Calculated properties

Within PBEsol, rhombohedral Sc₄Au₃Al in R3̄m (at 3 GPa) is found to have a volume of 18.5 A^3/atom.

Within TM, IrPtGe in P-62m is found to have a volume of 14.9 A^3/atom.